Within RPBE//r2SCAN+rVV10, the etch step (*Si)2(*SiH)Si(NH2) + HF(g) → (*Si)2(*SiH)SiF + NH3(g) (HF replacing NH2) on slab of Si(100)-(2×1) with one NH2 and one H bonded to every dimer, NH2 lining one side of the row and H the other (1.18 nm² cell) (remark: r2SCAN+rVV10 missed its lab check on barriers) is found to have a ΔE‡ relative to the adsorbed reactants of 0.54 eV, a relative TS energy (separated reactants = 0) of 0.05 eV and a reverse activation barrier with respect to the adsorbed final state of 0.98 eV.
Within RPBE//r2SCAN+rVV10, the etch step (*O)Si(OH)3 + H3PO4(g) → *OH + Si(OH)3(OPO(OH)2)(g) (H3PO4 breaking the last Si-O back bond; once the site has reacted with 1 H2O) on geminal-silanol-terminated α-quartz SiO2(0001) (9.7 OH nm⁻²) (1.44 nm² cell) (remark: r2SCAN+rVV10 missed its lab check on barriers; a barrierless path may exist; a higher saddle may lie on the way) is found to have a ΔE‡ relative to the adsorbed reactants of 2.53 eV, a relative TS energy (separated reactants = 0) of 2.11 eV, a reverse activation barrier with respect to the adsorbed final state of 1.99 eV and a ΔE_overall (maximum of later-state minus earlier-state energy, incl. desorption) of 2.53 eV.
The reaction N-H* + Hf(NEtMe)4 → N-Hf(NEtMe)3* + HNEtMe (Hf(NEtMe)4 = tetrakis(ethylmethylamido)hafnium) at a full inhibitor layer of butanal (bound by butanal → C4H8O*; 0.9 per nm²) on amorphous Si3N4 with 4.3 NH2 and 4.3 NH per 100 Å² of surface (1.16 nm² cell) was studied in rev-vdW-DF2//r2SCAN+rVV10 (remark: not checked against measurements; crowded by its periodic images; its edge-sharing tetrahedra may be unusually reactive; one patch of a glass that a learned potential made; the slab has a lower form), where its transition-state energy relative to the adsorbed state equals 0.70 eV.
Within rev-vdW-DF2//r2SCAN+rVV10, the reaction O-H* + O-Hf(OMe)3* → (O)2Hf(OMe)2* + MeOH (later ligand exchange; following O-H* + Hf(OMe)4 → O-Hf(OMe)3* + MeOH; the grafted Hf is bonded to two O of the surface) on monoclinic HfO2(-111) with hydroxyl coverages of 2.3 OH/nm² (terminal) and 2.3 OH/nm² (bridging) (1.31 nm² cell) (remark: r2SCAN+rVV10 missed its lab check on barriers) is found to have an activation energy of 1.76 eV, an E_b,rev referenced to the adsorbed products of 0.00 eV and a ΔE‡_overall, largest rise from any state to a subsequent one, desorption step included of 3.27 eV.
Within r2SCAN+rVV10, the reaction Ge (second layer) + Si (top layer) → Ge (top layer) + Si (second layer) (direct exchange between the top two layers; the two bonded atoms swap places directly, with no adatom or vacancy to help) on H-covered Si(001)-2×1, strained by −3.0% in its plane (2.22 nm² cell) (remark: not checked against measurements) is found to have an activation energy of 3.37 eV and a reverse barrier of 3.28 eV.